Simulation summary

DD-RSH-CAM predicts that the point defect $\mathrm{P_{Si}}$ in sillimanite (Al$_2$SiO$_5$) has a transition level ε(+/-) measured from the VBM of 7.52 eV and a transition level ε(+/-) measured down from the CBM of 2.02 eV. DD-RSH-CAM gives the point defect $\mathrm{La_{Ca}}$ in CaAu$_2$O$_4$ (I4$_1$/a, tetragonal) (remark: further charges may be stable) a transition level ε(+/0) measured from the VBM of 3.53 eV and a transition level ε(+/0) measured down from the CBM of 0.64 eV. HSE06 predicts that Mg on Ga's site in InGaN2 (I-42d) has a transition level ε(0/-) measured from the VBM of 0.04 eV and a transition level ε(0/-) measured down from the CBM of 1.45 eV. r2SCAN gives the $\mathrm{O_{N}}$-$\mathrm{Ti_{Al}}$ complex in AlN a transition level ε(2+/+) measured from the VBM of 2.19 eV, a transition level ε(+/0) measured from the VBM of 3.51 eV and a transition level ε(0/-) measured from the VBM of 4.61 eV. DD-RSH-CAM gives K on Ba's site in Ba2Si (Pnma) (site 4c at 0.02 0.25 0.17) a transition level ε(0/-) measured from the VBM of 0.00 eV and a transition level ε(0/-) measured down from the CBM of 0.18 eV. r2SCAN with HSE06 band edges predicts that the point defect $\mathrm{Li_{Zn}}$ in CdZn$_4$Se$_4$S (Imm2, orthorhombic) (4d position, fractional coordinates 0, 0.4, 0.02) has a transition level ε(0/-) measured from the VBM of 0.07 eV and a transition level ε(0/-) measured down from the CBM of 2.23 eV. HSE06 gives Ga on In's site in In3GaO6 (Ia-3) a transition level ε(2+/0) measured from the VBM of 0.68 eV and a transition level ε(2+/0) measured down from the CBM of 2.07 eV. HSE06 gives O on P's site in Mg3Si6P8 (P4332) (site 24e at 0.11 0.14 0.38) a transition level ε(+/-) measured from the VBM of 1.88 eV and a transition level ε(+/-) measured down from the CBM of 0.81 eV. r2SCAN+rVV10 with HSE06 band edges predicts that the point defect $\mathrm{Fe_{Cd}}$ in Ag$_2$CdSiSe$_4$ (I$\bar{4}$2m, tetragonal) has a transition level ε(+/0) measured from the VBM of 0.17 eV and a transition level ε(+/0) measured down from the CBM of 1.23 eV. r2SCAN with HSE06 band edges gives interstitial Ca in Ca2SnO4 (Pbam) (remark: further charges may be stable) a transition level ε(2+/0) measured from the VBM of 3.43 eV and a transition level ε(2+/0) measured down from the CBM of 1.06 eV. r2SCAN with HSE06 band edges predicts that the point defect $\mathrm{Be_{i}}$ in wurtzite BeSe has a transition level ε(2+/+) measured from the VBM of 1.62 eV, a transition level ε(2+/+) measured down from the CBM of 2.50 eV, a transition level ε(+/0) measured from the VBM of 2.42 eV, a transition level ε(+/0) measured down from the CBM of 1.70 eV, a transition level ε(0/-) measured from the VBM of 3.51 eV and a transition level ε(0/-) measured down from the CBM of 0.61 eV. r2SCAN+rVV10 with HSE06 band edges predicts that interstitial Sn in beta-SnS (Cmcm) (remark: further charges may be stable; By its imaginary polar vibration the perfect crystal would distort at 0 K, and these numbers are for the undistorted form) has a transition level ε(2+/+) measured from the VBM of 0.56 eV, a transition level ε(2+/+) measured down from the CBM of 0.00 eV, a transition level ε(+/0) measured from the VBM of 0.56 eV and a transition level ε(+/0) measured down from the CBM of 0.00 eV.